DFT-HSE06 run on an O vacancy with added Cl near the interface of amorphous SiO2 on amorphous InGaZnO4, 0.7 Å into the amorphous InGaZnO4 from interface 2 (remark: one site in one model; shallow levels aren't counted) finished: stable charge state across the a-InGaZnO4 band gap = 1 e